First-principles data

vapor-phase conversion of NbBr5 and Al(C2H5)3 into Nb(C2H5)Br4 and Al(C2H5)2Br by exchange of ligands by ωB97X-D3(BJ) -> Nb–C internuclear separation for the new bond in the first-listed product 2.14 Å, Mayer bond order between the newly bonded Nb and C atoms in the first product 1.10, net atomic charge of Nb in the first product by Hirshfeld partitioning 0.65 e, length of the newly formed Al–Br bond in the second product 2.27 Å, MBO of the newly formed Al–Br bond in product 2 1.12, Hirshfeld charge on Al in the second product 0.54 e